NbCo$_3$Al$_2$ [P4/mmm]; DFT-PBEsol; elastic constant C$_{33}$: 325.3 GPa; elastic constant C$_{44}$: 136.4 GPa; Poisson's ratio (Voigt–Reuss–Hill average): 0.267; longitudinal sound velocity v$_l$ (polycrystalline): 6.928 km s⁻¹; shear sound speed (polycrystalline): 3.904 km s⁻¹; elastic-constant Debye temperature T$_D$: 564.1 K
MnPtBr$_6$ [R$\bar{3}$]; DFT-PBEsol; elastic constant C$_{33}$: 65.48 GPa; elastic constant C$_{44}$: 24.37 GPa; highest Γ-point phonon frequency of the simulation cell: 211.9 1/cm; Poisson's ratio (Voigt–Reuss–Hill average): 0.256; longitudinal sound velocity v$_l$ (polycrystalline): 3.027 km s⁻¹; shear sound speed (polycrystalline): 1.733 km s⁻¹
TiNb$_2$Si$_2$ [P4/mbm]; DFT-HSE06; elastic constant C$_{33}$: 341.4 GPa; elastic constant C$_{44}$: 155.0 GPa; Poisson's ratio (Voigt–Reuss–Hill average): 0.216; longitudinal sound velocity v$_l$ (polycrystalline): 7.843 km s⁻¹; shear sound speed (polycrystalline): 4.718 km s⁻¹; elastic-constant Debye temperature T$_D$: 625.2 K
La$_4$CuGa [P4/mmm]; DFT-PBEsol; elastic constant C$_{33}$: 31.13 GPa; elastic constant C$_{44}$: 21.43 GPa; Poisson's ratio (Voigt–Reuss–Hill average): 0.276; longitudinal sound velocity v$_l$ (polycrystalline): 2.782 km s⁻¹; shear sound speed (polycrystalline): 1.548 km s⁻¹; elastic-constant Debye temperature T$_D$: 171.2 K
VNi$_2$Al$_3$ [P4/mmm]; DFT-PBEsol; elastic constant C$_{33}$: 191.5 GPa; elastic constant C$_{44}$: 134.4 GPa; free-carrier plasma energy averaged over all directions: 4.200 eV; Drude plasma frequency for light polarized in the basal plane: 4.089 eV; unscreened plasma frequency along c: 4.415 eV; (ρλ)_avg over directions: 13.04 10⁻¹⁶ Ω m²
Pt$_2$Cd$_3$ [P$\bar{3}$m1]; DFT-HSE06; elastic constant C$_{33}$: 213.1 GPa; elastic constant C$_{44}$: 23.98 GPa; Poisson's ratio (Voigt–Reuss–Hill average): 0.382; longitudinal sound velocity v$_l$ (polycrystalline): 3.447 km s⁻¹; shear sound speed (polycrystalline): 1.504 km s⁻¹; elastic-constant Debye temperature T$_D$: 186.3 K
TlRhF$_6$ [R$\bar{3}$]; DFT-HSE06; elastic constant C$_{33}$: 73.88 GPa; elastic constant C$_{44}$: 39.72 GPa; Poisson's ratio (Voigt–Reuss–Hill average): 0.202; longitudinal sound velocity v$_l$ (polycrystalline): 3.105 km s⁻¹; shear sound speed (polycrystalline): 1.898 km s⁻¹; elastic-constant Debye temperature T$_D$: 257.6 K
GaAl$_2$Sb$_3$ [P3m1]; DFT-PBEsol; elastic constant C$_{33}$: 103.3 GPa; elastic constant C$_{44}$: 26.09 GPa; Poisson's ratio (Voigt–Reuss–Hill average): 0.266; empirical Vickers hardness estimate: 4.453 GPa; longitudinal sound velocity v$_l$ (polycrystalline): 4.458 km s⁻¹; shear sound speed (polycrystalline): 2.518 km s⁻¹